Computed values

Task: estimate the r2SCAN result for Mn substituting for Ir (next to 6 Al, 2 Ir and 3 Ta) in TaIrAl [P-62m] (1 in 9).
Answer: density of states within about 0.4 eV of the Fermi level 0.367 states/eV per atom